First-principles data

We ran r2SCAN on cleavage on the (011) plane of TiSi2 [Cmcm] (C49 structure, axes a < c < b, a corrugated cut whose sides interlock by 0.40 Å, with Si outermost on both sides) (remark: this cut was chosen for its relaxed work, and a flat one may break fewer bonds) and found that its broken-bond density is 36.5 per nm².